Calculated properties

r2SCAN+rVV10 run on orthorhombic barium gadolinium copper selenide BaGdCuSe3 (space group Cmcm), temp. 600 K finished: 50% quantile of the κ_L-weighted phonon frequency distribution for a 100 nm grain size = 44 1/cm, 90% quantile of the κ_L-weighted phonon frequency distribution for a 100 nm grain size = 112 1/cm
r2SCAN+rVV10 run on orthorhombic In3AsSe3 (space group Pmn21), temp. 300 K finished: 50% quantile of the κ_L-weighted phonon frequency distribution for a 100 nm grain size = 43 1/cm, 90% quantile of the κ_L-weighted phonon frequency distribution for a 100 nm grain size = 106 1/cm
r²SCAN run on Li4Be3P3O12Br sodalite, temp. 300 K finished: 50% quantile of the κ_L-weighted phonon frequency distribution for a 100 nm grain size = 119 1/cm, 90% quantile of the κ_L-weighted phonon frequency distribution for a 100 nm grain size = 262 1/cm
r2SCAN+rVV10 run on monoclinic Ba6Te5Se (space group C2/m), temp. 600 K finished: 50% quantile of the κ_L-weighted phonon frequency distribution for a 100 nm grain size = 46 1/cm, 90% quantile of the κ_L-weighted phonon frequency distribution for a 100 nm grain size = 80 1/cm
r²SCAN run on orthorhombic holmium hafnium sulfide Ho2HfS5 (space group Pnma), temp. 300 K finished: 50% quantile of the κ_L-weighted phonon frequency distribution for a 100 nm grain size = 53 1/cm, 90% quantile of the κ_L-weighted phonon frequency distribution for a 100 nm grain size = 129 1/cm
r²SCAN run on La2OSeF2 (space group P63/m), at 300 K finished: 50% quantile of the κ_L-weighted phonon frequency distribution for a 100 nm grain size = 67 1/cm, 90% quantile of the κ_L-weighted phonon frequency distribution for a 100 nm grain size = 139 1/cm
r²SCAN run on tetragonal Zr2ON2 (space group I4/mmm), temp. 300 K finished: 50% quantile of the κ_L-weighted phonon frequency distribution for a 100 nm grain size = 101 1/cm, 90% quantile of the κ_L-weighted phonon frequency distribution for a 100 nm grain size = 443 1/cm
r²SCAN run on orthorhombic Sc4BCl6 (space group Pbam), temp. 300 K finished: 50% quantile of the κ_L-weighted phonon frequency distribution for a 100 nm grain size = 82 1/cm, 90% quantile of the κ_L-weighted phonon frequency distribution for a 100 nm grain size = 184 1/cm
r2SCAN+rVV10 run on orthorhombic cesium beryllium chromium selenide CsBeCrSe3 (space group Cmcm), temp. 600 K finished: 50% quantile of the κ_L-weighted phonon frequency distribution for a 100 nm grain size = 74 1/cm, 90% quantile of the κ_L-weighted phonon frequency distribution for a 100 nm grain size = 161 1/cm
r²SCAN run on monoclinic lanthanum molybdenum oxide La2Mo3O12 (space group C2/c), temp. 300 K finished: 50% quantile of the κ_L-weighted phonon frequency distribution for a 100 nm grain size = 51 1/cm, 90% quantile of the κ_L-weighted phonon frequency distribution for a 100 nm grain size = 291 1/cm
r²SCAN run on monoclinic barium tantalum oxide BaTa2O6 (space group C2/m), temp. 600 K finished: 50% quantile of the κ_L-weighted phonon frequency distribution for a 100 nm grain size = 81 1/cm, 90% quantile of the κ_L-weighted phonon frequency distribution for a 100 nm grain size = 542 1/cm
r2SCAN+rVV10 run on monoclinic SiAs (space group C2/m), at 300 K finished: 50% quantile of the κ_L-weighted phonon frequency distribution for a 100 nm grain size = 83 1/cm, 90% quantile of the κ_L-weighted phonon frequency distribution for a 100 nm grain size = 143 1/cm